First-principles data

r²SCAN gives BaCa3Se4 (Pm-3m) a volume of 29 Å³/atom.

HSE06 predicts that CrCo3 (Pm-3m) has a net magnetic moment μ of 1.4 μB per atom.

rVV10 predicts that AsNS2F6 (C2/m) (pressurized to 0.5 GPa) has a volume of 15 Å³/atom.

optB88-vdW predicts that Ti3MoWAl (I4/mmm) (remark: doubtful: it includes the strain energy of another functional's geometry) has a formation energy from the elements of -0.2 eV per atom.

SevenNet-0 (machine-learned potential) predicts that YInS3 (R3c) has a VRH shear modulus G of 17.94 GPa, an E_Hill of 49.55 GPa, an elastic stiffness constant C11 of 98.37 GPa, an elastic stiffness constant C12 of 63.45 GPa, an elastic stiffness constant C13 of 53.58 GPa and an elastic stiffness constant C33 of 90.33 GPa.

HISS gives layered LiNbO2 (under biaxial strain of -2% in the (10-10) plane) (remark: without LO-TO splitting) a highest optical phonon frequency at Γ of 776 cm⁻¹.

HSE06 gives Ba2ZrTiN4 (P4mm) (remark: without LO-TO splitting) a highest optical phonon frequency at Γ of 808 cm⁻¹.

HSE06 gives Al5Sb3Te3 (Pmm2) a theoretical band-gap energy of 1.5 eV.

r²SCAN predicts that ZrMnZn4 (F-43m) has a frequency of the lowest Γ-point optical mode (negative values denote imaginary frequencies) of 96.14 cm⁻¹.

MACE-MPA-0 (machine-learned potential) gives LaHfNi2 (Amm2) a bulk modulus K of 68 GPa.

r²SCAN predicts that MgSnN2 (I-42d) (remark: without LO-TO splitting) has a highest optical phonon frequency at Γ of 657 cm⁻¹.

LDA predicts that GaAlB2P4 (Pm) has a formation energy from the elements of -0.2 eV per atom.

optB88-vdW predicts that AlAsGeSe (P3m1) (remark: without LO-TO splitting) has a highest optical phonon frequency at Γ of 398 cm⁻¹.

RS-DDH+SOC gives CaBiS2Br (C2/m) (under biaxial strain of +3% in the (010) plane) a theoretical E_g^dir of 2.753 eV.

EAM (force field) gives Pt3CuAl2 (P3m1) ((0001) plane strained biaxially by +3.6%, remaining dimensions unchanged) (remark: doubtful: it relaxed to a cell whose proportions differ from the given one's by over 8%; without LO-TO splitting) a highest optical phonon frequency at Γ of 234 cm⁻¹.

PET-OMAD-S (machine-learned potential) predicts that TiNb2Ru3 (P4/mmm) has a frequency of the lowest Γ-point optical mode (negative values denote imaginary frequencies) of 71.82 cm⁻¹.